First-principles data

[DFT-r2SCAN] AgPdRhO4 (Imma), (110) surface, ending in Ag over 2 O, from the bulk band edges: electron affinity = 4.42 eV
[r2SCAN+U] YV0.75Al0.25O3 (Pnma), random alloy: formation energy per atom = -3.39 eV atom⁻¹
[r2SCAN with HSE06 band edges] Mg2C (Fm-3m), interstitial Li, in the growth that favours it most: defect formation energy at mid-gap = 1.12 eV
[DFT-r2SCAN] As2BaFeNi (No. 119), (101) face, terminated by half a layer of Ba over Fe and, on the other side, terminated by half a layer of Ba over Ni: surface energy γ̄ (mean of top and bottom surfaces) = 0.90 J/m2, directionally averaged mean tensile surface stress f = 0.3 N/m
[DFT-r2SCAN] BiRhSe (No. 198), neutral vacancy on the Rh sublattice, Rh-rich conditions: defect formation energy (no ionic relaxation) = 2.53 eV
[r2SCAN+rVV10] shcherbinaite (O5V2), electron trapped by its own lattice distortion: trapping energy E_trap = 0.14 eV, energy level below the conduction band minimum = 0.48 eV, energy cost of the lattice distortion = 0.34 eV
[r2SCAN+rVV10] BaSrAg2P2 (P-3m1), (10-11) surface, ending in half a plane of Sr over Ag: Δz of surface Sr (positive away from the slab center) = -0.42 Å
[DFT-r2SCAN] ErPtBi (F-43m), (110) surface, ending in ErPtBi over ErPtBi: work function φ = 3.70 eV
[r2SCAN with HSE06 band edges] CdZn4Se5 (R3m), Cr on Zn's site, site 3a at 0 0 0.8 (remark: further charges may be stable): emission bandwidth at 300 K for electron capture by a center of charge +1 = 0.30 eV
[r2SCAN+rVV10] As2CaIn2 (No. 166), (10-11) face, terminated by In over As: work function φ = 4.15 eV
[r2SCAN with HSE06 band edges] B2BeNa2O5 (No. 15), B on the Be site: no. of unpaired e⁻ (charge +1) = 0.00, no. of unpaired e⁻ (charge 0) = 1, no. of unpaired e⁻ (charge -1) = 0.00
[r2SCAN+rVV10] LuTe3 (No. 63), (010) face, terminated by 2 Te over Lu: Δz of surface Te (positive away from the slab center) = 0.01 Å
[r2SCAN+rVV10 with HSE06 band edges] Cd2Te3Zn (No. 9), Zn on the Cd site, 4a site at x = 0.0, y = 0.25, z = 0.5, growth conditions giving the lowest defect formation energy: defect formation energy at mid-gap = 0.06 eV
[r2SCAN+rVV10] NdSbSc (No. 139), (001) face, terminated by Nd over Sb: Δz of surface Nd (positive away from the slab center) = -0.15 Å
[DFT-HSE06] SrCu2O4 (I41/a), (101) surface, ending in half a plane of Cu over Sr, from the bulk band edges: electron affinity = 3.22 eV
[DFT-r2SCAN] CCr2Ga (No. 194), dilute Ir dopant (remark: it replaces Ga): solution enthalpy at the solid solubility limit = 0.67 eV, volume change = -0.1 Å³ per solute atom, magnetic moment m of the solute = 0.4 μ_B